DFT results

Calculations on MoO2Cl2 adsorbed on a full inhibitor layer of (diethylamino)trimethylsilane (bound by SiMe3(NEt2) + H* → SiC3H9* + C4H11N; 2.8 per nm²) on amorphous SiO2 with 4.1×10¹⁴ OH/cm² (1.45 nm² supercell, gas pressure 10 Pa) with transition-state theory on HSE06-D3(BJ)//r2SCAN+rVV10 (remark: not checked against measurements; one patch of a glass that a learned potential made; the slab has a lower form; with estimated vibrations) yield a log10 of the equilibrium fractional coverage by the intact molecule, ignoring reactions (400 °C) of -8.8.
With transition-state theory on HSE06-D3(BJ)//r2SCAN+rVV10, we obtain for bis(ethylcyclopentadienyl)ruthenium adsorbed on a full inhibitor layer of 2,2,6,6-tetramethyl-3,5-heptanedione (enol) (bound by Hthd + NH2* → C11H19O2* + NH3; 1.7 per nm²), less one molecule per cell, on amorphous Si3N4 with 4.3 NH2 and 4.3 NH per nm² (1.16 nm² cell, gas at 10 Pa) (remark: not checked against measurements; crowded by its periodic images; one patch of a glass that a learned potential made; the reference layer relaxed to a lower form; the slab has a lower form; with estimated vibrations) a log10 of the equilibrium fractional coverage by the intact molecule, ignoring reactions (250 °C) of -4.9.
Calculations on MoCl5 adsorbed on a full inhibitor layer of dichlorodimethylsilane (bound by SiMe2Cl2 → SiC2H6* + 2 Cl*; 2.0 per nm²), less one molecule per cell, on bare W(110) (1.48 nm² cell, gas at 10 Pa) with transition-state theory on r2SCAN+rVV10 (remark: not checked against measurements; the inhibitors move aside, over an unknown barrier; with estimated vibrations) yield a log10 of the equilibrium fractional coverage by the intact molecule, ignoring reactions (400 °C) of 0.0.
With transition-state theory on rev-vdW-DF2//r2SCAN+rVV10, we obtain for HfCl4 adsorbed on a full inhibitor layer of acetic acid (bound by AcOH + OH* → C2H3O2* + H2O; 5.4 per nm²), less one molecule per cell, on amorphous Al2O3 with 7.2 OH per nm² (1.11 nm² cell, gas at 10 Pa) (remark: not checked against measurements; one patch of a glass that a learned potential made; the reference layer relaxed to a lower form; the slab has a lower form; with estimated vibrations) a log10 of the equilibrium fractional coverage by the intact molecule, ignoring reactions (250 °C) of -0.4.